First-principles data

## NbS2 (P63/mmc)
r²SCAN+D3(BJ) results
density of states within about 0.4 eV of the Fermi level: 0.575 states/eV per atom

## In3AuLa (I4mm)
r²SCAN+rVV10 results
density of states within about 0.4 eV of the Fermi level: 0.302 states/eV per atom